Calculations on Rh2Si3Bi (space group P-3m1) with r2SCAN yield a magnetic moment of 0.00 μB/atom.

With r²SCAN+U, we obtain for Ni₂IrO₅ (nickel iridium oxide) (space group Pnna) a magnetic moment of 0.17 μB/atom.

Calculations on KCuS (potassium copper sulfide) (space group Cmcm) with r²SCAN+rVV10 yield a magnetic moment of 0.00 μB/atom.

Calculations on NdRu₂O₅ (neodymium ruthenium oxide) (space group Pnma) with r2SCAN yield a formation energy of -1.91 eV/atom.

With r²SCAN+rVV10, we obtain for MgCoSb₂ (magnesium cobalt antimonide) (space group Pnma) a formation energy of -0.12 eV/atom.

Calculations on Cs₉In₅Si₇O₂₆ (space group R3) with r²SCANh yield a formation energy of -2.36 eV/atom.

Calculations on hexagonal ReB₂ (space group P6₃/mmc) with r2SCAN yield a magnetic moment of 0.00 μB/atom.

Calculations on MgTa₂O₅ (magnesium tantalum oxide) (space group C2/m) with r2SCAN yield a formation energy of -2.77 eV/atom.

With r²SCAN+rVV10, we obtain for Mn₂GeSe₅ (space group P3̄) a lead of parallel spins over the best other order of 12 meV per magnetic atom.

Calculations on GeS2 (space group I-42d) with DD-r²SCANH with spin-orbit coupling yield an excess of the least direct gap over the band gap by DD-r2SCANH of 0.10 eV.

Calculations on Zn3MnVN4 (space group P1) with r2SCAN yield a density of 5.73 g/cm³, an energy above competing phases of 62 meV/atom, a cohesive energy of 3.96 eV/atom and a states at Fermi level of 0.12 per eV per atom.

With HSE06, we obtain for LiYZn₂S₄ (lithium yttrium zinc sulfide) (space group P3̄m1) a calculated least direct gap of 3.48 eV.

Calculations on Na₂FeIrO₆ (sodium iron iridium oxide) (space group P2₁/c) with r²SCAN+U yield a formation energy of -1.34 eV/atom.

With HSE06, we obtain for TcTe₂O₆ (space group I4cm) a calculated least direct gap of 2.60 eV, a density of 5.51 g/cm³ and an energy above competing phases of 47 meV/atom.

Calculations on W₂Te₃ (tungsten telluride) (space group P4/nmm) with r²SCAN+rVV10 yield a formation energy of 0.24 eV/atom.

With r2SCAN, we obtain for delafossite CuTaN2 (space group R-3m) a magnetic moment of 0.00 μB/atom.

With r2SCAN, we obtain for Sr₄Ru₂MoO₁₂ (strontium ruthenium molybdenum oxide) (space group R3̄) a magnetic moment of 0.00 μB/atom.

With r2SCAN, we obtain for Cu6ZnSn (space group R-3m) a magnetic moment of 0.00 μB/atom.

With r2SCAN, we obtain for Sn₂Sb₂O₅ (space group C222₁) a formation energy of -1.46 eV/atom.

Calculations on the Li-Co-Rh-Ga compound Li₂Co₂Rh₂Ga₅ (space group R3̄m) with r2SCAN yield a volume of 13.0 Å³/atom.

With LDA, we obtain for ordered ThTe₀.₅S₀.₅ (space group P6₃/mmc) (compare: mixture) a volume in LDA of 26.13 Å³ per atom and a formation energy in LDA of -1.546 eV per atom.

Calculations on Na₂CdSiO₄ (space group Pc) with derived from G0W0 from HSE06 yield a widening of HSE06's gap by G0W0 of 1.72 eV.

Calculations on V₂B₂O₅ (space group P1̄) with r²SCAN+U yield a largest atomic moment of 2.25 μB, a magnetisation of 0.00 T and a lead of parallel spins over the best other order of -67 meV per magnetic atom.

Calculations on BaLaO₂ (barium lanthanum oxide) (space group C2/m) with r2SCAN yield a formation energy of -2.83 eV/atom.

With r²SCAN+rVV10, we obtain for Ni2MoSe5 (space group P-6m2) a calculated band gap of 0.00 eV.

With r2SCAN, we obtain for the (112) facet of LiGaSiSe₄ (space group Pc) a surface energy of 0.45 J/m2.

Calculations on the Ti-W-Ni compound TiW₂Ni (space group P4/mmm) with r2SCAN yield a density of 13.53 g/cm³, an energy above competing phases of 62 meV/atom, a cohesive energy of 6.48 eV/atom and a states at Fermi level of 0.63 per eV per atom.

With r²SCAN+rVV10, we obtain for AgBr (silver bromide) (space group P4̄2₁m) a magnetic moment of 0.00 μB/atom.

With r2SCAN, we obtain for BaTi2Sb2 (space group I4/mmm) a bulk modulus of 44 GPa.

Calculations on MgTaO₃ (magnesium tantalum oxide) (space group I4̄m2) with r2SCAN yield a formation energy of -2.72 eV/atom.

Calculations on Nb₃C₃Sb (space group Pmmm) with r2SCAN yield a calculated band gap of 0.00 eV.

With r²SCAN+rVV10, we obtain for NaMgAlIrO₆ (space group C2) a bulk modulus of 68 GPa.